First-principles data

[r²SCAN] bismuth oxysulfide in Pnnm: net magnetic moment μ = 0.00 μB per atom